CsK2I3 [P-3m1, No. 164]
functional: AM05
hole mass (harmonic mean over directions): 1.333 m_e
shear modulus (Hill average): 4.84 GPa
Young's modulus (Hill average): 12.33 GPa
elastic constant C11: 14.86 GPa
elastic constant C12: 5.19 GPa

K2CdTiO4 [I-4, No. 82], strained +3.38% in shear between [001] and [110]
functional: evGW0@PBEsol
calculated smallest direct gap: 5.261 eV

ReO3-type tungstia
functional: PBEsol
formation energy: -2.2 eV/atom
measured: formation enthalpy = -843 kJ/mol (ReO3 type)

Sr2LuInTe4 [P2/m]
functional: B1WC
calculated band gap: 0.6 eV